## Nb (columbium) [Im-3m], Al in solid solution
r2SCAN results
remark: this method missed its lab check on differences between solutes
equilibrium E_a for diffusion via vacancies, from the ground-state site: 3.42 eV

## LaMgCu2 [P63/mmc], relaxed using the r2SCAN functional
LAK results
average Fermi velocity: 5.11 ×10⁵ m/s

## OH-terminated amorphous Ta2O5 (4.7 OH nm⁻²), reaction O-[C4H12NSi]* + Ru(EtCp)2 → O-Ru(EtCp)* + [C4H12NSi]EtCp (Ru(EtCp)2 = bis(ethylcyclopentadienyl)ruthenium) at a full inhibitor layer of bis(dimethylamino)dimethylsilane (bound by SiMe2(NMe2)2 + H* → SiC4H12N* + C2H7N; 3.1 per nm²), cell footprint 1.27 nm²
r²SCAN+rVV10 results
remark: not checked against measurements; from a constrained structure, not a true saddle; one patch of a glass that a learned potential made; the slab has a lower form
TS energy relative to separated reactants: 5.22 eV
activation barrier from the adsorbed state: 5.86 eV

## La2O3 (lanthanum sesquioxide) [P-3m1], A-type structure, in tension along [0001], other stresses relaxed
r2SCAN results
Young's modulus E in the linear elastic regime: 91 GPa

## SiMe3(NMe2) adsorbed on bare β-Mo2N(001), molecular adsorbate, areal density 0.69 nm⁻²
r²SCAN+rVV10 results
remark: the surface is metastable, as it has a lower form
net charge of the adsorbed species by Bader partitioning: -0.07 e
ΔWF on adsorption: -0.88 eV

## S segregant at the Al-terminated Rh(111)/α-Al2O3(0001) coincidence interface, areal solute density 1/0.75 nm⁻², commensurate 3:1 surface cells, θ = 30°, ε(Al2O3) = -2.2%, -2.2%
r2SCAN results
remark: not checked against measurements; an idealized interface, with no sites tried inside the Al2O3; the cell's two interfaces act on each other across the thin layer; the host has moments that may be an artifact
free-surface segregation energy of a solute from a substitutional site in bulk Rh to the Rh fracture surface (negative if bound): -3.52 eV

## Ge substituting for one Sc atom at a depth of 4.9 Å in Al/Sc-terminated Al3Sc(111)
r²SCAN+rVV10 on rescaled rev-vdW-DF2 geometries results
remark: the same calculation in rev-vdW-DF2 missed its lab check on pure metals
substitution energy E_sub (Ge on the Sc site, elemental solid reference states): 3.38 eV

## InGaZnO4 (indium gallium zinc oxide) [P2/m], selenium atom occupying an oxygen lattice site, row-ordered Ga/Zn, charge state +2, at the O site coordinated by 2 Ga (1.90 Å) and 2 Zn (1.99–2.34 Å)
r2SCAN results
remark: such values missed their lab check, which had only other elements
Zn 2p XPS binding energy shift from the pristine host (initial-state approximation, one atom 2.3 Å away from the defect center): 1.87 eV
initial-state Ga 2p BE shift vs. the perfect crystal (avg. of 2 atoms, 2.4 Å from defect center): 1.00 eV
Zn 2p XPS binding energy shift from the pristine host (initial-state approximation, one atom 3.0 Å away from the defect center): 1.27 eV
In 3d XPS binding energy shift from the pristine host (initial-state approximation, one atom 3.2 Å away from the defect center): 0.76 eV
In 3d XPS binding energy shift from the pristine host (initial-state approximation, one atom 4.0 Å away from the defect center): 0.93 eV

## Cl/Si(001)-(2×1), Cl-covered everywhere but the reaction site, reaction SiH2Cl2(g) → SiH2Cl* + Cl* (dissociative adsorption) at the two atoms of one dimer (bare Si and bare Si), cell cross-section 2.36 nm² parallel to the surface
transition-state theory on HSE06-D3(BJ)//r²SCAN+rVV10 with a CCSD(T) cluster correction results
remark: r2SCAN+rVV10 missed its lab check on barriers
log10 of the reaction rate per free site in s⁻¹ from the gas at 1 Torr and 400 °C: 3.7
log10 of the reaction rate per free site in s⁻¹ from the gas at 1 Torr and 600 °C: 3.2
log10 of the reaction rate per free site in s⁻¹ from the gas at 1 Torr and 800 °C: 2.9
log10 of the reaction rate per free site in s⁻¹ from the gas at 1 Torr and 1000 °C: 2.7
log10 of the rate constant in s⁻¹ from the adsorbed state at 400 °C: 10.6
log10 of the rate constant in s⁻¹ from the adsorbed state at 600 °C: 11.0

## gas-phase reaction Al(N(CH3)2)I2 → AlHI2 + CH3NCH2
PBE0-D3(BJ) results
remark: the same calculation in ωB97M-V missed its lab check on main-group barriers; the saddle lies below the separated products
activation enthalpy of an individual reaction step at 298 K: 158.3 kJ mol⁻¹
activation entropy at 298 K and 1 bar (one step): 5 J/(mol K)

## 3C-SiC [F-43m], Nb on C's site, charge +1, Nb relaxed off the site, no free-carrier scattering, 1e20 defects/cm³, 300 K, relaxation-time approximation
r²SCAN + T-matrix and Boltzmann transport results
remark: this method missed its lab check on dopants that give free carriers; the defect's scattering is probably a little low; may not be converged in the phonon mesh
phonon frequency at 50% cumulative lattice thermal conductivity: 1.9 THz
phonon mean-free-path threshold below which 50% of heat conduction occurs: 3400 nm

## pristine Mo(110), reaction Mo(MeCp)(CO)2(NO) → O* + C8H7MoNO2* (Mo(MeCp)(CO)2(NO) = dicarbonyl(methylcyclopentadienyl)(nitrosyl)molybdenum) at a full inhibitor layer of butanethiol (bound by BuSH → C4H9S* + ½ H2; 5.9 per nm²), less one molecule per cell,, cell footprint 1.54 nm²
r²SCAN+rVV10 results
remark: the inhibitors move aside, over an unknown barrier
q_Bader of the reacting N atom at the transition state: -0.99 e
q_Bader of the reacting O atom at the transition state: -0.74 e